r2SCAN predicts that the hexagonal Ba3BO3P(0001) surface (P63/mmc) (terminated by half a plane of P, with Ba beneath) has a surface formation energy of 0.9 J/m².
HSE06 predicts that the (210) surface of SnB4S7 (Pmn21) (ending in S over BS and S, from the bulk band edges) has a conduction band minimum below the vacuum level of 3.1 eV.
r2SCAN gives a Be(C)-Be(C) pair in cubic carbon (Fd-3m) an E_bind for (Be(C)–Be(C))^{•} from Be(C)^{×} + Be(C)^{•} (> 0 is attractive) of 2.83 eV, an E_bind for (Be(C)–Be(C))^{×} from Be(C)^{×} + Be(C)^{×} (> 0 is attractive) of 2.73 eV, an E_bind for (Be(C)–Be(C))′ from Be(C)′ + Be(C)^{×} (> 0 is attractive) of 2.64 eV and an E_bind for (Be(C)–Be(C))′′ from Be(C)′ + Be(C)′ (> 0 is attractive) of 1.95 eV.
HSE06 gives the hexagonal silicon pyrophosphate(0001) surface (P63/m) (terminated by half a plane of Si, with 3 O beneath, from the bulk band edges) an ionization potential (IP) of 11.0 eV.
HSE06 gives the monoclinic Zn3MgF8(100) surface (Cm) (F-terminated, with Zn and 2 F beneath, from the bulk band edges) a conduction band minimum below the vacuum level of 3.0 eV.
r2SCAN predicts that the cubic Cu7Mn(110) surface (Fm-3m) (terminated by half a plane of Cu, with MnCu3 beneath) has a change in distance of the outermost Cu atoms from the slab midplane on relaxation of -0.21 angstrom.
r2SCAN gives a Sb(Si)-Te(Si) pair in silicon an E(3+/2+) - E_VBM of -0.18 eV, an E(2+/+) - E_VBM of 0.09 eV and an E(+/0) - E_VBM of 0.71 eV.
r2SCAN gives the cubic magnesium nitrate(100) surface (Pa-3) (O-terminated, with NO beneath, from the bulk band edges) a conduction band minimum below the vacuum level of 4.8 eV.
r2SCAN+rVV10 with HSE06 band edges predicts that Se vacancy in Rb2CuTaSe4 (Fddd) (remark: further charges may be stable) has an unpaired electron count at charge +1 of 1 and an unpaired electron count at charge 0 of 0.00.
r2SCAN gives the (010) surface of Ca3Au (Pnma) (ending in Ca over CaAu) a WF of 2.7 eV.
HSE06 gives the monoclinic Tl4S3(110) surface (P21/c) (terminated by 3 Tl, with TlS2 beneath, from the bulk band edges) an ionization potential (IP) of 4.8 eV.
HSE06 gives Mn on Ti's site in La2TiO5 (Pnma) (remark: further charges may be stable) an E(2+/+) - E_VBM of 0.33 eV, an E_CBM - E(2+/+) of 4.80 eV, an E(+/0) - E_VBM of 1.11 eV, an E_CBM - E(+/0) of 4.01 eV, an E(0/-) - E_VBM of 2.07 eV and an E_CBM - E(0/-) of 3.06 eV.
HSE06 predicts that the (10-11) surface of Y3InO6 (R-3) (ending in half a plane of In over YO, from the bulk band edges) has an ionization potential (IP) of 6.5 eV.
r2SCAN predicts that the monoclinic CaP7(10-1) surface (P21/c) (Ca-terminated, with 2 P beneath) has a change in distance of the outermost Ca atoms from the slab midplane on relaxation of -0.51 angstrom.
r2SCAN predicts that the tetragonal InPd2Th2(110) surface (P4/mbm) (terminated by half a plane of In, with Th beneath) has a surface formation energy of 1.4 J/m².
HSE06 gives an Al(Ge)-F(O) pair in tetragonal germanium dioxide an E_bind for p-type limit, EF = Ev (> 0 is attractive) of 0.46 eV, an E_bind for EF = Ev + Eg/2 (> 0 is attractive) of 0.69 eV, an E_bind for n-type limit, EF = Ec (> 0 is attractive) of 0.69 eV and an E_bind for neutral defects (> 0 is attractive) of 4.19 eV.